Simulation summary

DFT-PBEsol gives an In dopant on a Sn site (InSn) in ordered Sn0.25Si0.25Ge0.5 (R3m) (1 in 7) an electronic density of states near the Fermi level (within about 0.4 eV) of 0.128 states/eV per atom. MS2 predicts that the titanium platinum palladium silicide TiPtPd2Si4 (Pm) has an electronic density of states near the Fermi level (within about 0.4 eV) of 0.341 states/eV per atom.